Calculated properties

| formula | space group | method | absorption of a small sphere in water (400 to 700 nm) [μm²/μm³] | absorption of a small sphere in water (700 to 1350 nm) [μm²/μm³] |
|---|---|---|---|---|
| Li2Au | Pnma | DFT-r2SCAN | 31 | 3.8 |
| Nb₄Pt | C2/m | DFT-r2SCAN | 11 | 2.9 |
| HfTiNi4 | F-43m | DFT-r2SCAN | 14 | 2.5 |
| Pt3Al2 | P-3m1 | DFT-r2SCAN | 20 | 4.9 |
| CoBe₅ | F4̄3m | DFT-r2SCAN | 12 | 8.8 |
| Sc₃Ag₂Zn | P4/mmm | DFT-r2SCAN | 25 | 9.2 |
| Ca₂PdPt₄Ge₃ | P4̄m2 | DFT-r2SCAN | 22 | 5.9 |
| CaRh₄Si₂ | P4₂/mnm | DFT-r2SCAN | 13 | 4.7 |
| Sc₄RuIn₃ | P4/mmm | DFT-r2SCAN | 15 | 4.9 |
| Mg5Rh2Ir | I4/mmm | DFT-r2SCAN | 24 | 5.0 |
| Zr₃Al₂ | P4₂/mnm | DFT-r2SCAN | 16 | 6.7 |
| BaMg₆Bi₄ | I4/mmm | r2SCAN+rVV10 | 12 | 3.5 |
| Sc2PdGe | P21/m | DFT-r2SCAN | 19 | 4.7 |
| Nd₂Ni₁₂P₇ | P6̄ | DFT-r2SCAN | 18 | 6.3 |
| BaGe₆ | Cmcm | DFT-r2SCAN | 8.0 | 3.5 |
| BaYbMgAs₂ | Cmc2₁ | r2SCAN+rVV10 | 6.6 | 3.1 |